DFT results

Crystal, System, Method, Remark, Thermodynamic charge-state transition energy (+1/0) measured from the valence band top of amorphous La2O3 [eV]
"missing O atom with 2 F atoms added, near the boundary of amorphous La2O3 on amorphous SiO2", "d_int = 1.8 Å (in a-La2O3, from interface #1)", HSE06, one site in one model; a metastable level; includes a wider rearrangement of the stack; this method missed its lab check, 1.19